Simulation summary

m-Hf₀.₅Zr₀.₅O₂ (1̄11) slab in vacuum (P21/c, 8 cation layers), layer-by-layer Hf/Zr alternation, 4 O per surface exchanged for F (2 F per O) in a 44 Å² cell by one-shot HSE06 on r2SCAN+rVV10 orbitals and geometries (remark: not checked against measurements; the k-mesh can miss a band edge) → E_ea relative to the bulk conduction-band edge (mean of both sides) 4.88 eV